With r²SCAN+rVV10, we obtain for Sn$_{0.41}$Zn$_{0.36}$Mg$_{0.23}$O$_x$ glass (remark: a learned potential made the glass) a material density of 5.748 g cm⁻³, an elastic modulus (E) of 124 GPa, an average cation coordination number of 5.15, a bond length averaged over all bonds of 2.040 Å and a ΔE$_{form}$ of -1.94 eV per atom.

With r²SCAN+rVV10, we obtain for zinc indium oxide glass (In/(Zn+In) = 0.4) (remark: a learned potential made the glass) a material density of 6.164 g cm⁻³, an elastic modulus (E) of 96.1 GPa, an average cation coordination number of 4.64, a bond length averaged over all bonds of 2.060 Å and a ΔE$_{form}$ of -1.64 eV per atom.

With DFT (r2SCAN), we obtain for Si$_{0.78}$Mg$_{0.22}$O$_x$ glass (remark: a learned potential made the glass) a calculated gap with tail states of 4.47 eV.

With DFT (r2SCAN), we obtain for amorphous Si49Al29Mg22 oxide (remark: a learned potential made the glass) a DC dielectric constant of 5.91.